Computed values

HfVFe4 [F-43m] / r2SCAN / saturation magnetic polarisation Js 0.91 T / degree of spin polarisation at the Fermi energy -38 %
Na6TiBr8 [R-3m] / r2SCAN+U+rVV10 / saturation magnetic polarisation Js 0.058 T
Fe2GaO2(BO3) [Pbam] / r2SCAN+U / saturation magnetic polarisation Js 0.53 T
CsTiSnBr6 [C2] / r2SCAN+U+rVV10 / saturation magnetic polarisation Js 0.034 T
Ba4GaGe3 [Pmm2] / r2SCAN / saturation magnetic polarisation Js 0.025 T / degree of spin polarisation at the Fermi energy -34 %
Zr5Au3S [P63/mcm] / r2SCAN / saturation magnetic polarisation Js 0.050 T / degree of spin polarisation at the Fermi energy -12 %
LaIrZnAl [R3m] / r2SCAN / saturation magnetic polarisation Js 0.031 T / degree of spin polarisation at the Fermi energy -20 %
ScZr3Zn8 [R3m] / r2SCAN / saturation magnetic polarisation Js 0.24 T / degree of spin polarisation at the Fermi energy 11 %
Rb3ScNp2S6 [C2/m] / r2SCAN+rVV10 / saturation magnetic polarisation Js 0.29 T
Co8Pt3 [C2/m] / r2SCAN / saturation magnetic polarisation Js 1.42 T / degree of spin polarisation at the Fermi energy -71 %
InNp2F8 [C2/m] / r2SCAN / saturation magnetic polarisation Js 0.47 T / degree of spin polarisation at the Fermi energy 100 %
Ca6P2NS [P21/c] / r2SCAN / saturation magnetic polarisation Js 0.049 T / degree of spin polarisation at the Fermi energy 99 %
CaLaNiO4 [I4mm] / r2SCAN+U / saturation magnetic polarisation Js 0.13 T / degree of spin polarisation at the Fermi energy 100 %
Ba6Se5 [C2/m] / r2SCAN+rVV10 / saturation magnetic polarisation Js 0.023 T / degree of spin polarisation at the Fermi energy -22 %
Y7Zn2Te2 [Imm2] / r2SCAN / saturation magnetic polarisation Js 0.042 T / degree of spin polarisation at the Fermi energy 15 %
Fe3Pd12Zn [P4/mmm] / r2SCAN / saturation magnetic polarisation Js 0.69 T / degree of spin polarisation at the Fermi energy -50 %
Y8RhPd2 [C2/m] / r2SCAN / saturation magnetic polarisation Js 0.019 T / degree of spin polarisation at the Fermi energy 1 %
MgV3O(PO4)3 [P21/m] / r2SCAN+U / saturation magnetic polarisation Js 0.10 T
VPoS2 [C2/m] / r2SCAN+rVV10 / saturation magnetic polarisation Js 0.14 T / degree of spin polarisation at the Fermi energy 51 %
OsOF5 [Pna21] / r2SCAN+rVV10 / saturation magnetic polarisation Js 0.13 T
Ca2ZnRhO5 [Cmc21] / r2SCAN / saturation magnetic polarisation Js 0.11 T / degree of spin polarisation at the Fermi energy -100 %
ZrCo3P2 [C2/m] / r2SCAN / saturation magnetic polarisation Js 0.13 T / degree of spin polarisation at the Fermi energy 33 %
Ce2GdPt3Pb3 [Amm2] / r2SCAN / saturation magnetic polarisation Js 0.51 T / degree of spin polarisation at the Fermi energy 29 %
KVO(PO4) [Pna21] / r2SCAN+U / saturation magnetic polarisation Js 0.11 T